Computed values

compound	case	functional	remark	result
bare Cu(100) surface	ordered monolayer of the thiol C4H10S (R-SH → RS* + ½ H2, R = butyl), 4.51 × 10¹⁴ molecules/cm², 2 per cell	optB88-vdW on rev-vdW-DF2 geometries	this kind of calculation missed its lab check; without the metal adatoms that real thiolates bind; such changes were mostly too negative; noisy by about 0.05 eV	ΔΦ -1.34 eV
clean (0001) facet of α-phase Al₂O₃	ordered monolayer of the carboxylic acid C12H24O2 (R-COOH → RCOO* + H*, R = undecyl, H* on a surface anion), 5.11 × 10¹⁴ molecules/cm², 1 per cell	BEEF-vdW on rev-vdW-DF2 geometries	this kind of calculation missed its lab check; such changes were mostly too negative	work function shift ΔΦ on coating (vacuum-level step, excluding band bending) -0.26 eV